With r²SCAN + T-matrix and Boltzmann transport, we obtain for an O(As) center in cubic BAs (off-centre O configuration, q = +1, n_def = 1 × 10^20 cm^-3, phonon–electron scattering omitted) (remark: this method missed its lab check on dopants that give free carriers) a lattice thermal conductivity at 300 K with defect scattering from the mass difference only of 234 W/(m K) and a κL (300 K, defect IFC perturbation only) of 98.5 W/(m K). Calculations on the gas-phase addition MoO2Cl2 + SiH4 → MoO(SiH3)(OH)Cl2 with ωB97M-V//ωB97X-D3(BJ) (remark: not checked against measurements) yield an activation enthalpy ΔH‡ at 298 K for the singlet pathway from isolated reactants of 176.0 kJ mol⁻¹. Calculations on gaseous Ir(C5Me5)(C2H4)⁻ (doublet, anion of: (ethylene)(pentamethylcyclopentadienyl)iridium) with ωB97X-D3(BJ) yield a Hirshfeld atomic charge of Ir of 0.02 e, a Hirshfeld charge on the pentamethylcyclopentadienyl ligand of -0.54 e, a sum of Hirshfeld atomic charges over the ethylene ligand of -0.48 e, an integrated spin density on the Ir atom (Hirshfeld partitioning) of 0.72, a Hirshfeld spin population on the pentamethylcyclopentadienyl ligand of 0.21 and a Hirshfeld spin population on the ethylene ligand of 0.07. Calculations on Nb substitution at W paired with a neighbouring H adatom, free-standing 2D 2H-WS2 with r²SCAN+rVV10 yield a lowest-energy charge state for a mid-gap Fermi level of 0.00 e. With rev-vdW-DF2, we obtain for the band of the Ge-H stretch of GeH bonded to Ge and two Si (2 modes per cell) at the reacting site before the step BH3(g) + H* → BH2* + H2(g) (at a surface Ge atom next to Ge) on H-passivated Si(001)-2×1 (2.4 nm² per periodic cell) an ω_harm (intensity-weighted mean) of 1982 cm⁻¹. Calculations on atomic H on the (10-10) face of β-Si3N4 with 4.5 NH2 and 4.5 NH per nm² (0.76 adsorbates per nm²) with r²SCAN+rVV10 (remark: a self-trapped state could be lower) yield a net Bader charge of the adsorbate of 0.48 e, a vacuum level shift upon adsorption of 0.81 eV and an adsorbate spin magnetic moment from Hirshfeld partitioning (absolute value) of 0.02 Bohr magnetons. With r²SCAN+rVV10, we obtain for a superlattice built from repeated rutile TiO2/ZrO2 (101) bilayers (fully relaxed P21/c cell, repeat of 2 + 1 cation layers) (remark: not checked against measurements; the rutile cell can't hold a distortion that may lower it) an ECoN(Zr) of 6, a maximum Zr displacement from the ideal position of 0.00 Å and a maximum O displacement from the ideal position of 0.16 Å. With HSE06, we obtain for a Zr(Mg) center in rocksalt MgO (ground-state configuration in each charge state) (remark: the supercell may bias an open shell's anisotropy; not checked against measurements) a lowest (most negative or least positive) strain derivative of the formation energy among defect orientations, (001) biaxial tension, charge state +1, Fermi level at the valence band maximum of -164 meV/%, a biaxial strain coefficient of the defect formation energy ((001) plane, tensile positive), highest value over all orientations, charge state +1, Fermi energy at the valence-band edge of -116 meV/%, a strain derivative of the defect formation energy for uniaxial stress along [110] (tensile strain positive), charge state +1, EF at the VBM, minimum over defect orientations of -78 meV/% and a maximum strain derivative of the defect formation energy over orientations, uniaxial tension along [110], charge state +1, Fermi level at the VBM of -55 meV/%. With r²SCAN+rVV10, we obtain for polar orthorhombic (Pca21) Hf0.5Zr0.5O2 with La on 6.25% of the cation sites and compensating vacancies on 1.56% of the O sites (clamped to the polar phase's (111) plane at -1% biaxial strain, in its own lowest orientation, one quasi-random Hf15Zr15La2O63 cell) (remark: not checked against measurements) a shortest cell edge in the pseudocubic setting of 5.050 Å, a length of the middle pseudocubic axis of 5.101 Å and a length of the longest pseudocubic cell edge of 5.254 Å. With B3LYP-D4/C-PCM with no outer waters, we obtain for aqueous [Al(HSO3)(OH)(H2O)4]⁺ (octahedral, singlet, ligand bound by 1 O, protonated at O; ligand, in any protonation state: sulfite) a maximum harmonic frequency ω_max of 3824 cm⁻¹. With scalar-relativistic LDA, we obtain for an isolated neutral O–Pd atom pair (pair energy minus the sum of the isolated-atom energies, lowest state found) (remark: not checked against measurements) a pair potential V(r) at r = 1.1 Å of 21.99 eV, a pair potential V(r) at r = 1.2 Å of 10.61 eV, a pair potential V(r) at r = 1.3 Å of 3.714 eV, a pair potential V(r) at r = 1.4 Å of -0.339 eV, a pair potential V(r) at r = 1.5 Å of -2.601 eV and a pair potential V(r) at r = 1.6 Å of -3.751 eV. With RPBE-D3//r²SCAN+rVV10, we obtain for tBuCOOH adsorbed on hydroxylated monoclinic HfO2(-111), with 2.3 terminal OH and 2.3 bridging OH per nm² (coverage 0.76 per nm², reacted: split into C5H9O2 (on Hf) and H (on O), 1 O-H bond opened) (remark: not checked against measurements; other products may be lower) a reactive adsorption energy E_ads vs. gas-phase adsorbate (more negative = stronger binding) of -2.10 eV.